First-principles data

At the GGA-PBEsol level, the band of the Ga-N stretch of NH2 bonded to Ga and Hf (mixed with the Ga-N stretch of NH bonded to Ga and Hf; Hf-N stretch of NH bonded to Ga and Hf; one mode per cell) at the reacting site after the step N-H* + HfCl4 → N-HfCl3* + HCl on GaN(10-10), with one NH2 on each top Ga and one H on each top N (1.0 nm² cell) (remark: the product may have lower forms) shows a harmonic wavenumber of 518 cm-1.

At the r2SCAN+rVV10 level, the reaction O-H* + O-BCl2* → (O)2BCl* + HCl (later ligand exchange; following O-H* + BCl3 → O-BCl2* + HCl; the grafted B is bonded to two O of the surface) on hydroxylated monoclinic HfO2(001), with 7.6 bridging OH per nm² (1.06 nm² cell) (remark: the saddle covers only part of the step) shows a calculated gap of the thin slab with its surface states (at the transition state) of 4.29 eV.

According to r2SCAN molecular dynamics, the recoil ejection of F from the surface of H-passivated Si(100)-2×1 (one H on every dimer atom) after an uptake of 2.5 HF/nm² (kick along the outward normal to the F atom, which has 1 F-Si bond to the surface and is outermost, 1.18 nm² cell at 0 K, one trajectory after a recoil of 5.077 eV, the departing fragment being the kicked atoms with any ligands that hung on them, less any that have broken away) (remark: may be off, as the trajectory didn't conserve energy well) has a magnetic moment within the departing fragment's atomic spheres (at 7.81 fs) of 0.00 μB, a magnetic moment within the departing fragment's atomic spheres (at 16.73 fs) of 0.00 μB, a magnetic moment within the departing fragment's atomic spheres (at 51.23 fs) of 0.00 μB, a magnetic moment within the departing fragment's atomic spheres (at 67.73 fs) of 0.00 μB, a magnetic moment within the departing fragment's atomic spheres (at 148.73 fs) of 0.05 μB and a magnetic moment within the departing fragment's atomic spheres (at 282.23 fs) of 0.08 μB.

According to HSE06-D3(BJ)//r2SCAN+rVV10, a neutral S atom on Ge's site in Ge(111) surface covered with adsorbed hydrogen (surface cell area 1.25 nm²) (remark: r2SCAN+rVV10 missed its lab check; includes a rearrangement of the surface; the dopant has lost some of that site's bonds) has a segregation energy from the eighth atomic layer to the top atomic layer (negative if favourable) of -0.69 eV.

According to RPBE, a Si-centred dangling bond with mixed Si₂Ge back-bonding in HfO2/SiO2/Si0.75Ge0.25(001) strained to Si (0.4 Å into the Si0.75Ge0.25 from interface 1, the upper (001) face of Si0.75Ge0.25 against SiO2, total charge 0, reaction: Si• + HF → Si-F + H) (remark: one path at one site in one model; not checked against measurements) has a reaction energy from separated reactants to separated products of 0.43 eV.

According to RPBE//rev-vdW-DF2, the reaction Cu(hfac)(vtms)(g) + 2 Al(CH3)3(g) + 2 H2(g) → CuAl(s) + Al(hfac)(CH3)2(g) + vtms(g) + 4 CH4(g) (hfac: hexafluoroacetylacetonate, vtms: vinyltrimethylsilane, SiC5H12) (remark: this method missed its lab check, putting depositions too far uphill) has an electronic reaction energy of -5.03 eV, a reaction free energy with each gas at 1 bar (200 °C) of -4.98 eV, a reaction free energy with each gas at 1 bar (300 °C) of -5.04 eV and a reaction free energy with each gas at 1 bar (400 °C) of -5.09 eV.

At the rev-vdW-DF2 level, SiHCl2/CoSi(100) (Co/Si termination, acac precoverage 2.6 × 10¹⁴ cm⁻²) (1.56 nm² cell, acac: acetylacetonate) (remark: this method missed its lab check on clean surfaces; the clean surface's cell may differ in width) shows a change in adsorption energy from the clean surface (positive if weaker) of 0.50 eV.

At the r²SCAN level, an ordered substitutional alloy with Sc occupying 1/16 of the Cu sites in copper (Fm-3m) (Cu15Sc (neutral, Im-3m), loaded in tension along [110] with the transverse and shear stresses relaxed) shows a transverse strain (perpendicular to the load and to [001], at 7.5% tensile strain) of 2.1 % and a transverse strain (perpendicular to the load and to [001], at 10% tensile strain) of 4.1 %.